Computed values

Formula; Space group; Theory; Remark; Result
tetragonal KInTe2; I-42d; r²SCAN; doubtful: the cell is unstable against strain in DFT; "second-order elastic constant C11 41.55 GPa; second-order elastic constant C12 17.03 GPa; second-order elastic constant C13 12.70 GPa; second-order elastic constant C33 12.82 GPa; second-order elastic constant C44 7.11 GPa"
Ba2GaSn6; Fm-3m; PET-OMAD-S (machine-learned potential); -; "second-order elastic constant C11 48.03 GPa; second-order elastic constant C12 31.62 GPa; second-order elastic constant C44 -0.22 GPa"
cubic ZrPtZnIn; F-43m; SevenNet-l3i5 (machine-learned potential); -; "second-order elastic constant C11 106.4 GPa; second-order elastic constant C12 110.8 GPa; second-order elastic constant C44 32.19 GPa"
trigonal HfWSi2C4; P3m1; GGA-PBEsol; doubtful: the cell is unstable against strain in DFT; "second-order elastic constant C11 326.4 GPa; second-order elastic constant C12 108.5 GPa; second-order elastic constant C13 134.3 GPa; second-order elastic constant C33 405.6 GPa; second-order elastic constant C44 -18.97 GPa"
tetragonal Fe3Ga; I4/mmm; PET-OMat-S (machine-learned potential); -; "second-order elastic constant C11 228.5 GPa; second-order elastic constant C12 -20.27 GPa; second-order elastic constant C13 103.8 GPa; second-order elastic constant C33 106.0 GPa; second-order elastic constant C44 123.5 GPa"
ScMnPt2; I4/mmm; SevenNet-l3i5 (machine-learned potential); -; "second-order elastic constant C11 169.0 GPa; second-order elastic constant C12 83.76 GPa; second-order elastic constant C13 130.1 GPa; second-order elastic constant C33 217.2 GPa; second-order elastic constant C44 60.34 GPa"
NaICl2; P63/mmc; PET-MAD-S 1.6 (machine-learned potential); -; "second-order elastic constant C11 19.19 GPa; second-order elastic constant C12 8.25 GPa; second-order elastic constant C13 15.39 GPa; second-order elastic constant C33 65.10 GPa; second-order elastic constant C44 -1.70 GPa"
rhombohedral ordered In3Se0.25S0.75; R-3m; PET-OMat-S (machine-learned potential); -; "second-order elastic constant C11 33.35 GPa; second-order elastic constant C12 15.41 GPa; second-order elastic constant C13 20.91 GPa; second-order elastic constant C33 44.09 GPa; second-order elastic constant C44 6.04 GPa; highest zone-center phonon frequency of the computed cell 133.4 cm-1"
rhombohedral RbCl3; R-3m; GGA-PBEsol; -; "second-order elastic constant C11 10.63 GPa; second-order elastic constant C12 8.32 GPa; second-order elastic constant C13 7.82 GPa; second-order elastic constant C33 15.49 GPa"
BaMnP; P4/nmm; SevenNet-l3i5 (machine-learned potential); doubtful: it relaxed to a cell whose proportions differ from the given one's by over 8%; "second-order elastic constant C11 78.64 GPa; second-order elastic constant C12 6.71 GPa; second-order elastic constant C13 0.65 GPa; second-order elastic constant C33 2.52 GPa; second-order elastic constant C44 -0.10 GPa"
InSn5GaBi; P4/mmm; MACE-MPA-0 (machine-learned potential); doubtful: it relaxed to a cell whose proportions differ from the given one's by over 8%; "second-order elastic constant C11 44.93 GPa; second-order elastic constant C12 46.30 GPa; second-order elastic constant C13 43.33 GPa; second-order elastic constant C33 47.00 GPa; second-order elastic constant C44 11.49 GPa; highest zone-center phonon frequency of the computed cell 99.19 cm-1"
rhombohedral MgY2CoO6; R-3; SevenNet-0 (machine-learned potential); -; "second-order elastic constant C11 196.4 GPa; second-order elastic constant C12 114.5 GPa; second-order elastic constant C13 49.89 GPa; second-order elastic constant C33 155.8 GPa; second-order elastic constant C44 7.14 GPa"
Cs3AuO; P63/mmc; SevenNet-l3i5+D3(BJ) (machine-learned potential); -; "second-order elastic constant C11 19.39 GPa; second-order elastic constant C12 7.52 GPa; second-order elastic constant C13 4.96 GPa; second-order elastic constant C33 20.00 GPa; second-order elastic constant C44 -2.05 GPa"
ZrW2O8; P-3m1; rVV10; doubtful: the cell is unstable against strain in DFT; "second-order elastic constant C11 85.49 GPa; second-order elastic constant C12 105.6 GPa; second-order elastic constant C13 25.92 GPa; second-order elastic constant C33 12.24 GPa; second-order elastic constant C44 -7.74 GPa"
trigonal RbNaHgF6; P312; PET-MAD-S 1.6 (machine-learned potential); doubtful: the cell is unstable against strain in DFT; "second-order elastic constant C11 27.59 GPa; second-order elastic constant C12 24.05 GPa; second-order elastic constant C13 17.03 GPa; second-order elastic constant C33 28.35 GPa; second-order elastic constant C44 9.30 GPa"
tetragonal CaRuB; P4/nmm; r²SCAN; doubtful; "second-order elastic constant C11 145.2 GPa; second-order elastic constant C12 41.77 GPa; Poisson's ratio (Hill) 0.218"